The (010) surface of Mg3ZnO4 (Pmn21) was studied in the study of adsorption in HSE06 (starting from r2SCAN's structures), where its H adsorption energy (HSE06) equals 0.29 eV.
Within the study of adsorption in HSE06 (starting from r2SCAN's structures), the (101) surface of Li2Mg3W5N10 (Cmcm) is found to have a H adsorption energy (HSE06) of -1.10 eV, a Cl adsorption energy (HSE06) of -2.67 eV and a HSE06 adsorption energy difference ΔE_H* − ΔE_Cl* of 1.57 eV.
The (0 0 1) facet of CuHf₂Ge₂PS (P4/nmm) was studied in the study of adsorption in HSE06 (starting from r2SCAN's structures), where its H adsorption energy (HSE06) equals 0.85 eV, its energy of adsorption of CO from the Heyd–Scuseria–Ernzerhof (HSE06) functional equals -0.41 eV and its HSE06 adsorption energy difference E_ads(H) − E_ads(CO) equals 1.26 eV.
Within the study of adsorption in HSE06 (starting from r2SCAN's structures), the (1 0 0) facet of CdSiN₂ (Pna2₁) (remark: at this coverage) is found to have a H adsorption energy (HSE06) of -0.92 eV.
Within the study of adsorption in HSE06 (starting from r2SCAN's structures), the (0001) facet of Sn₃Mo₄Zr₈CaB₂₀ (R-3m) is found to have a H adsorption energy (HSE06) of 0.57 eV, an energy of adsorption of CO from the Heyd–Scuseria–Ernzerhof (HSE06) functional of -0.42 eV and a HSE06 adsorption energy difference E_ads(H) − E_ads(CO) of 0.99 eV.
Within the study of adsorption in HSE06 (starting from r2SCAN's structures), the (001) surface of Pd3PbSn5 (P4/nmm) is found to have a H adsorption energy (HSE06) of 0.25 eV, an energy of adsorption of CO from the Heyd–Scuseria–Ernzerhof (HSE06) functional of -0.90 eV and a HSE06 adsorption energy difference E_ads(H) − E_ads(CO) of 1.16 eV.
The (0 0 1) facet of Cu₁₁NiGe₄ (P2₁/m) was studied in the study of adsorption in HSE06 (starting from r2SCAN's structures) (remark: on one of two sides that nearly tie), where its H adsorption energy (HSE06) equals -0.32 eV.
The (1 0 2) facet of Zr₂GeSi₃ (Amm2) was studied in the study of adsorption in HSE06 (starting from r2SCAN's structures), where its H adsorption energy (HSE06) equals -0.61 eV.
Within the study of adsorption in HSE06 (starting from r2SCAN's structures), the (0 0 1) facet of Al₄Bi₂O₉ (Pbam) is found to have a H adsorption energy (HSE06) of 0.32 eV.
The (0 0 1) facet of zinc metagermanate (C2/c) was studied in the study of adsorption in HSE06 (starting from r2SCAN's structures) (remark: at this coverage), where its H adsorption energy (HSE06) equals 1.28 eV.
The (023) surface of ZrTa2N4 (Cmcm) was studied in the study of adsorption in HSE06 (starting from r2SCAN's structures), where its H adsorption energy (HSE06) equals -1.18 eV.
Within the study of adsorption in HSE06 (starting from r2SCAN's structures), the (0 1 0) facet of Zn₅Rh₆V (Cmmm) is found to have a H adsorption energy (HSE06) of -0.63 eV, an energy of adsorption of CO from the Heyd–Scuseria–Ernzerhof (HSE06) functional of -1.88 eV and a HSE06 adsorption energy difference E_ads(H) − E_ads(CO) of 1.25 eV.
The (0 1 0) facet of MnKS₂ (P-1) (slab: large) was studied in the study of adsorption in HSE06 (starting from r2SCAN's structures), where its H adsorption energy (HSE06) equals 0.12 eV.
Within the study of adsorption in HSE06 (starting from r2SCAN's structures), the (0001) surface of Zn4Sb2O9 (P-3c1) is found to have a H adsorption energy (HSE06) of 0.67 eV.
The (110) surface of B2 RhGa (Pm-3m) was studied in the study of adsorption in HSE06 (starting from r2SCAN's structures), where its H adsorption energy (HSE06) equals -0.31 eV.
Within the study of adsorption in HSE06 (starting from r2SCAN's structures), the (1 1 0) facet of TiBaSb₂ (I-42d) (remark: at this coverage) is found to have a H adsorption energy (HSE06) of -0.48 eV.